r2SCAN predicts that AlLaZn2 (space group #38) has an occupation n_5d per La atom of 2.8, a La 5d-band center vs. EF (occupied states) of -2.24 eV, an occupation n_4f per La atom of 0.2, a La 4f-band center vs. EF (occupied states) of -1.53 eV, an occupation n_3d per Zn atom of 9.9 and a Zn 3d-band center vs. EF (occupied states) of -7.46 eV.